First-principles data

| Formula | Space group | System | Method | Remark | Result |
|---|---|---|---|---|---|
| NiAs-type BiPt | - | - | r2SCAN with spin–orbit coupling + Boltzmann transport | the same calculation in r2SCAN missed its lab check | λ_a at 295 K, electron mean free path from (ρλ)_a/ρ_ph,a 7.13 nm; c-axis electron mean free path at 295 K, ρλ/ρ_ph 6.78 nm; current-weighted electron mean free path along the a axis at 295 K 7.42 nm; current-weighted electron MFP along c at 295 K 7.63 nm |
| half-Heusler NiMgSb | - | - | r2SCAN + Boltzmann transport | this method missed its lab check | phonon-limited electron mean free path at 295 K, calculated as ρλ divided by the phonon-limited resistivity 12.2 nm; current-weighted average mean free path of electrons at 295 K 13.3 nm |
| Pd₂Ta | Immm | - | RPBE + Boltzmann transport | the same calculation in r2SCAN missed its lab check | λ_a at 295 K, electron mean free path from (ρλ)_a/ρ_ph,a 5.36 nm; λ_b at 295 K, electron mean free path from (ρλ)_b/ρ_ph,b 6.61 nm; c-axis electron mean free path at 295 K, ρλ/ρ_ph 6.33 nm; current-weighted electron mean free path along the a axis at 295 K 7.71 nm; electron mean free path along [010], weighted by contribution to the current, at 295 K 7.56 nm; current-weighted electron MFP along c at 295 K 8.17 nm |
| MgIn | P4/mmm | - | r2SCAN + Boltzmann transport | this method missed its lab check | λ_a at 295 K, electron mean free path from (ρλ)_a/ρ_ph,a 15.5 nm; c-axis electron mean free path at 295 K, ρλ/ρ_ph 14.3 nm; current-weighted electron mean free path along the a axis at 295 K 16.4 nm; current-weighted electron MFP along c at 295 K 15.2 nm |
| anti-rutile Ti₂N | - | - | RPBE + Boltzmann transport | the same calculation in r2SCAN missed its lab check | λ_a at 295 K, electron mean free path from (ρλ)_a/ρ_ph,a 5.29 nm; c-axis electron mean free path at 295 K, ρλ/ρ_ph 5.44 nm; current-weighted electron mean free path along the a axis at 295 K 5.62 nm; current-weighted electron MFP along c at 295 K 5.78 nm |
| tetragonal WSi₂ | I4/mmm | - | r2SCAN + Boltzmann transport | this method missed its lab check | λ_a at 295 K, electron mean free path from (ρλ)_a/ρ_ph,a 44.0 nm; c-axis electron mean free path at 295 K, ρλ/ρ_ph 53.8 nm; current-weighted electron mean free path along the a axis at 295 K 46.8 nm; current-weighted electron MFP along c at 295 K 54.1 nm |
| D022 HfAl₃ | - | Strukturbericht D0_22 | r2SCAN + Boltzmann transport | this method missed its lab check | λ_a at 295 K, electron mean free path from (ρλ)_a/ρ_ph,a 16.3 nm; c-axis electron mean free path at 295 K, ρλ/ρ_ph 16.2 nm; current-weighted electron mean free path along the a axis at 295 K 17.5 nm; current-weighted electron MFP along c at 295 K 16.9 nm |
| Cu3Ti-type SnCu₃ | - | cell chosen so that a < b | r2SCAN + Boltzmann transport | this method missed its lab check | λ_a at 295 K, electron mean free path from (ρλ)_a/ρ_ph,a 17.6 nm; λ_b at 295 K, electron mean free path from (ρλ)_b/ρ_ph,b 15.3 nm; c-axis electron mean free path at 295 K, ρλ/ρ_ph 14.9 nm; current-weighted electron mean free path along the a axis at 295 K 18.5 nm; electron mean free path along [010], weighted by contribution to the current, at 295 K 16.0 nm; current-weighted electron MFP along c at 295 K 15.7 nm |
| BiPd | P6₃/mmc | - | PBEsol + Boltzmann transport | the same calculation in r2SCAN missed its lab check | λ_a at 295 K, electron mean free path from (ρλ)_a/ρ_ph,a 9.00 nm; c-axis electron mean free path at 295 K, ρλ/ρ_ph 8.38 nm; current-weighted electron mean free path along the a axis at 295 K 9.60 nm; current-weighted electron MFP along c at 295 K 9.81 nm |
| L21 SnCuRh₂ | - | - | r2SCAN + Boltzmann transport | this method missed its lab check | phonon-limited electron mean free path at 295 K, calculated as ρλ divided by the phonon-limited resistivity 29.1 nm; current-weighted average mean free path of electrons at 295 K 34.7 nm |
| CdCu₂ Laves phase | P6₃/mmc | - | r2SCAN with spin–orbit coupling + Boltzmann transport | the same calculation in r2SCAN missed its lab check | λ_a at 295 K, electron mean free path from (ρλ)_a/ρ_ph,a 14.0 nm; c-axis electron mean free path at 295 K, ρλ/ρ_ph 13.1 nm; current-weighted electron mean free path along the a axis at 295 K 15.8 nm; current-weighted electron MFP along c at 295 K 14.0 nm |
| body-centered cubic Mg | - | - | r2SCAN + Boltzmann transport | the phonons aren't converged; the lattice has imaginary phonons at 295 K in one or more functionals | phonon-limited electron mean free path at 295 K, calculated as ρλ divided by the phonon-limited resistivity 14.9 nm; current-weighted average mean free path of electrons at 295 K 16.3 nm |
| B2 RuSc | - | - | r2SCAN with spin–orbit coupling + Boltzmann transport | the same calculation in r2SCAN missed its lab check | phonon-limited electron mean free path at 295 K, calculated as ρλ divided by the phonon-limited resistivity 9.33 nm; current-weighted average mean free path of electrons at 295 K 10.8 nm |
| NiAs-type PbPt | - | - | r2SCAN + Boltzmann transport | this method missed its lab check | λ_a at 295 K, electron mean free path from (ρλ)_a/ρ_ph,a 6.38 nm; c-axis electron mean free path at 295 K, ρλ/ρ_ph 5.57 nm; current-weighted electron mean free path along the a axis at 295 K 7.24 nm; current-weighted electron MFP along c at 295 K 6.87 nm |
| Ni₂LuSi₂ | I4/mmm | - | r2SCAN with spin–orbit coupling + Boltzmann transport | the same calculation in r2SCAN missed its lab check | λ_a at 295 K, electron mean free path from (ρλ)_a/ρ_ph,a 5.51 nm; c-axis electron mean free path at 295 K, ρλ/ρ_ph 6.43 nm; current-weighted electron mean free path along the a axis at 295 K 6.58 nm; current-weighted electron MFP along c at 295 K 7.33 nm |
| W5Si3 | I4/mcm | - | r2SCAN + Boltzmann transport | this method missed its lab check; the mean free path is too short for Boltzmann transport to be reliable | λ_a at 295 K, electron mean free path from (ρλ)_a/ρ_ph,a 3.33 nm; c-axis electron mean free path at 295 K, ρλ/ρ_ph 3.21 nm; current-weighted electron mean free path along the a axis at 295 K 3.72 nm; current-weighted electron MFP along c at 295 K 3.66 nm |
| TiB | Pnma | - | RPBE + Boltzmann transport | the same calculation in r2SCAN missed its lab check | λ_a at 295 K, electron mean free path from (ρλ)_a/ρ_ph,a 7.05 nm; λ_b at 295 K, electron mean free path from (ρλ)_b/ρ_ph,b 5.95 nm; c-axis electron mean free path at 295 K, ρλ/ρ_ph 6.94 nm; current-weighted electron mean free path along the a axis at 295 K 7.09 nm; electron mean free path along [010], weighted by contribution to the current, at 295 K 6.67 nm; current-weighted electron MFP along c at 295 K 7.13 nm |
| alpha-Rh₂As | - | - | r2SCAN + Boltzmann transport | this method missed its lab check | phonon-limited electron mean free path at 295 K, calculated as ρλ divided by the phonon-limited resistivity 23.2 nm; current-weighted average mean free path of electrons at 295 K 23.6 nm |
| tetragonal Mo₅Si₃ | I4/mcm | - | RPBE + Boltzmann transport | the same calculation in r2SCAN missed its lab check; the mean free path is too short for Boltzmann transport to be reliable | λ_a at 295 K, electron mean free path from (ρλ)_a/ρ_ph,a 3.43 nm; c-axis electron mean free path at 295 K, ρλ/ρ_ph 3.20 nm; current-weighted electron mean free path along the a axis at 295 K 3.85 nm; current-weighted electron MFP along c at 295 K 3.72 nm |
| AlScAg₂ | Fm3̄m | - | r2SCAN with spin–orbit coupling + Boltzmann transport | the same calculation in r2SCAN missed its lab check | phonon-limited electron mean free path at 295 K, calculated as ρλ divided by the phonon-limited resistivity 7.99 nm; current-weighted average mean free path of electrons at 295 K 8.65 nm |
| L12 Ir₃Sc | - | - | RPBE + Boltzmann transport | the same calculation in r2SCAN missed its lab check; the mean free path is too short for Boltzmann transport to be reliable | phonon-limited electron mean free path at 295 K, calculated as ρλ divided by the phonon-limited resistivity 2.74 nm; current-weighted average mean free path of electrons at 295 K 3.45 nm |
| B2 OsSi | - | - | r2SCAN with spin–orbit coupling + Boltzmann transport | the same calculation in r2SCAN missed its lab check | phonon-limited electron mean free path at 295 K, calculated as ρλ divided by the phonon-limited resistivity 33.1 nm; current-weighted average mean free path of electrons at 295 K 39.0 nm |
| Cd3In | Pm-3m | - | PBEsol + Boltzmann transport | the same calculation in r2SCAN missed its lab check; the lattice has imaginary phonons at 295 K in one or more functionals | phonon-limited electron mean free path at 295 K, calculated as ρλ divided by the phonon-limited resistivity 10.6 nm; current-weighted average mean free path of electrons at 295 K 10.9 nm |
| VIr3 | Pm-3m | - | r2SCAN + Boltzmann transport | this method missed its lab check | phonon-limited electron mean free path at 295 K, calculated as ρλ divided by the phonon-limited resistivity 9.99 nm; current-weighted average mean free path of electrons at 295 K 11.8 nm |
| L12 InMg₃ | - | - | r2SCAN + Boltzmann transport | this method missed its lab check | phonon-limited electron mean free path at 295 K, calculated as ρλ divided by the phonon-limited resistivity 15.7 nm; current-weighted average mean free path of electrons at 295 K 16.5 nm |
| A15 AlMo₃ | - | - | RPBE + Boltzmann transport | the same calculation in r2SCAN missed its lab check | phonon-limited electron mean free path at 295 K, calculated as ρλ divided by the phonon-limited resistivity 6.29 nm; current-weighted average mean free path of electrons at 295 K 6.77 nm |
| C14 Os₂Sc | - | - | r2SCAN + Boltzmann transport | this method missed its lab check; the mean free path is too short for Boltzmann transport to be reliable | λ_a at 295 K, electron mean free path from (ρλ)_a/ρ_ph,a 1.67 nm; c-axis electron mean free path at 295 K, ρλ/ρ_ph 1.66 nm; current-weighted electron mean free path along the a axis at 295 K 1.97 nm; current-weighted electron MFP along c at 295 K 1.90 nm |
| ScNi2In | Fm-3m | - | PBEsol + Boltzmann transport | the same calculation in r2SCAN missed its lab check | phonon-limited electron mean free path at 295 K, calculated as ρλ divided by the phonon-limited resistivity 6.52 nm; current-weighted average mean free path of electrons at 295 K 7.07 nm |
| Au | - | - | r2SCAN with spin–orbit coupling + Boltzmann transport | - | phonon-limited electron mean free path at 295 K, calculated as ρλ divided by the phonon-limited resistivity 26.1 nm; current-weighted average mean free path of electrons at 295 K 27.0 nm |
| beta′-AgZn | Pm-3m | - | PBEsol + Boltzmann transport | the same calculation in r2SCAN missed its lab check | phonon-limited electron mean free path at 295 K, calculated as ρλ divided by the phonon-limited resistivity 15.3 nm; current-weighted average mean free path of electrons at 295 K 15.9 nm |
| ordered Mg₀.₅Zn₀.₅Ag | Fm3̄m | - | r2SCAN + Boltzmann transport | this method missed its lab check | phonon-limited electron mean free path at 295 K, calculated as ρλ divided by the phonon-limited resistivity 18.7 nm; current-weighted average mean free path of electrons at 295 K 19.6 nm |
| Cu₂LiSi | Fm3̄m | - | PBEsol + Boltzmann transport | the same calculation in r2SCAN missed its lab check | phonon-limited electron mean free path at 295 K, calculated as ρλ divided by the phonon-limited resistivity 17.6 nm; current-weighted average mean free path of electrons at 295 K 19.3 nm |